Simulation summary

LDA run on RbKNaP (P63mc) finished: bulk modulus = 20 GPa
r2SCAN run on CuFeAg2Sb2O8 (P-4) finished: bulk modulus = 57 GPa
MACE-MPA-0 (machine-learned potential) run on CuLu2O4 (I4/mmm) finished: bulk modulus = 160 GPa
r2SCAN+D3(BJ) run on BI3 (P6_3/m), at 8 gigapascals finished: bulk modulus = 47 GPa
PBEsol run on PtMn3Nb2 (P6_3/mmc) finished: bulk modulus = 270 GPa
SevenNet-l3i5 (machine-learned potential) run on Lu2La2SiGeO (Cmcm) finished: bulk modulus = 95 GPa
SevenNet-0 (machine-learned potential) run on Sc4AsSe3 (I4/mmm) finished: bulk modulus = 75 GPa
HSEsol run on rock-salt InAs (Fm-3m) finished: bulk modulus = 79 GPa; vs experimental value: bulk modulus 40.6 GPa (6-coordinate, high-pressure phase)